| Crystal | Case | Method | Remark | E_TS − E(DB⁰) − E(NH3, gas) [eV] |
|---|---|---|---|---|
| Ge dangling bond with three Ge back-bonds in the near-interface region of Ge(001) covered by SiO2 | 0.7 Å into the Ge from interface 1, total charge 0, reaction: Ge• + NH3 → Ge-NH2 + H | r2SCAN+rVV10 | one path at one site in one model; the released atom ends up bonded, not free; the bonds that change differ from those named; not checked against measurements | 1.38 |
| a Si dangling bond (backed by three Si) near the interface of HfO2 on Si(001) | 0.6 Å into the Si from interface 1, the upper (001) face of Si against HfO2, total charge 0, reaction: Si• + NH3 → Si-NH2 + H | HISS | one path at one site in one model; the bonds that change differ from those named; the released atom ends up bonded, not free; not checked against measurements | 1.63 |